First-principles data

At the r²SCAN level, ZrSeS (P3m1) shows a theoretical density of 4.40 g cm⁻³ and an atomization energy per atom of 5.41 eV per atom.
According to PBEsol, Reuss's bound at 300 K, Mg5Ni2Ge (I4/mcm) has a PBEsol-calculated K<sub>Reuss</sub> at 300 K of 58.1 GPa.
According to PBEsol with the coupling to phonons, fluorite PaO<sub>2</sub> has an electronic specific heat coefficient γ of 7.73 mJ/(mol K²).
At the HSE06, on the structure from r2SCAN+rVV10, of the electrons alone, at long wavelengths level, the sodium tin chloride NaSn<sub>2</sub>Cl<sub>5</sub> (I4/mcm) shows a birefringence at the HSE06 level of 0.257 and a HSE06 refractive index of 2.035.